Computed values

formula	space group	theory	result
SnGe₂F₈	C2/m, No. 12	r2SCAN+rVV10 shifted to the HSE06 gap	n(589 nm, E ⊥ ab) 1.62; na(589 nm) 1.70; index of refraction for b-polarized light (589 nm) 1.71
NbSiO₄	I4₁/amd, No. 141	r2SCAN shifted to the HSE06 gap	index of refraction at 589 nm for light polarized perpendicular to the c-axis 2.07; c-axis refractive index at 589 nm 2.18
CuGa₂Te₃I	Cm, No. 8	r2SCAN+rVV10 shifted to the HSE06 gap	index of refraction for b-polarized light (589 nm) 3.08; principal refractive index at 589 nm (axis close to the bc-plane normal) 3.36; refractive index at 4° from [001] at a wavelength of 589 nm 3.45
FeZr₆Br₁₄	Cmce, No. 64	r2SCAN+rVV10 shifted to the HSE06 gap	na(589 nm) 2.74; index of refraction for b-polarized light (589 nm) 2.68; c-axis refractive index at 589 nm 2.72